DFT results

crystal, space group, theory, compression modulus [GPa]
monoclinic ZrTeS4, "C2/m, No. 12", rVV10, 36
tetragonal Mo5WTiTa, "P4_2/mmc, No. 131", MACE-MPA-0 (machine-learned potential), 277
cubic TiCa6O8, "Fm-3m, No. 225", SevenNet-l3i5 (machine-learned potential), 100
tetragonal Al2InVSr2S8, "P-42m, No. 111", hybrid DFT (HSE06), 35
triclinic ordered BeGe0.5Si0.5As1.5P0.5, "P1, No. 1", MACE-MPA-0+D3(BJ) (machine-learned potential), 92
monoclinic Au8Pd3, "C2/m, No. 12", DFT (PBEsol), 185
orthorhombic HgAgSCl, "Pmma, No. 51", PET-OMat-S (machine-learned potential), 24
trigonal MoAl2Sr3O9, "P-3m1, No. 164", PET-OMat-S+D3(BJ) (machine-learned potential), 161
tetragonal SnCdSb2, "I-42d, No. 122", WC, 43
rhombohedral Co3Fe4, "R-3m, No. 166", MACE-MPA-0 (machine-learned potential), 208
orthorhombic BiSn2Ag, "Cmcm, No. 63", DFT (PBEsol), 64
tetragonal Cu2AuPd5, "I4/mmm, No. 139", DFT (PBEsol), 191
monoclinic Ni3CuPt3Co, "C2, No. 5", MACE-MPA-0 (machine-learned potential), 209
trigonal HfBaAs2O8, "P-3, No. 147", DFT (PBEsol), 33
Mg4SeO3, Pm-3m, DFT (PBEsol), 110
monoclinic Nb6AlMg2C3, "Cm, No. 8", DFT (r2SCAN), 149
rhombohedral AgAu2RhMg4, "R-3m, No. 166", PET-MAD-S 1.6 (machine-learned potential), 88
tetragonal CuSr2Si2O7, "P-42_1m, No. 113", DFT (PBEsol), 93
tetragonal GaNa2BO4, "I-4, No. 82", MACE-MPA-0 (machine-learned potential), 93
NiPd5Fe2, I4/mmm, EAM (force field), 184
tetragonal CrY2MgB, "P4/mmm, No. 123", MACE-MPA-0 (machine-learned potential), 58
monoclinic Bi2In6SbSe3, "C2/m, No. 12", PET-MAD-S 1.6 (machine-learned potential), 57
orthorhombic PtCo4Ir2, "Imm2, No. 44", DFT (PBEsol), 274
La2Zn3Ga2, C2/m, DFT (r2SCAN), 63